compound; symmetry; case; functional; remark; result
tetragonal CaMgS2 (calcium magnesium sulfide); No. 123; -; LDA; -; cell volume per atom 19.5 Å³ per atom
tetragonal Rh6CuNiAl4 intermetallic; No. 139; -0.75% biaxial strain in the (100) plane; HSE; -; cell volume per atom 12.9 Å³ per atom
α-CF4; No. 15; at 2 GPa; PET-OMAD-S+D3(BJ) (machine-learned potential); without LO-TO splitting; ω_max(Γ) 1263 1/cm
monoclinic Sr6Ir3ZnCd2 intermetallic; No. 8; -; MACE-MPA-0 (machine-learned potential); -; bulk modulus 22 GPa
rhombohedral SrIrCuZn intermetallic; No. 160; -1.5% uniaxial strain along [1-100]; r²SCAN; -; cell volume per atom 21.1 Å³ per atom
rhombohedral BaSrHf2O6 (barium strontium hafnium oxide); No. 146; +0.75% shear strain between [0001] and [11-20]; GGA-PBEsol; -; static dielectric constant ε0 13.9
monoclinic MgZnCd2Te4 (magnesium zinc cadmium telluride); No. 6; -; LDA+U; doubtful; static dielectric constant ε0 10.2
tetragonal Rh2Ni3 intermetallic; No. 139; -; WC; -; net magnetic moment μ 0.68 Bohr magnetons per atom